Ba2SeH2 (P-3m1, #164) | HISS | computed band-gap energy: 3.24 eV
VW8 (100) (I4/mmm, #139), 9.4 Å thick | r2SCAN+rVV10 | work function: 4.31 eV
MgSc2SnSi (Pmc2_1, #26) | PBEsol+SOC | DOS near EF (about ±0.4 eV): 0.464 states/eV per atom
Hf3Rh2PdGaAl2 (Cm, #8), Co replacing Rh (CoRh), sublattice concentration 1/6 | DFT (r2SCAN) | DOS near EF (about ±0.4 eV): 0.436 states/eV per atom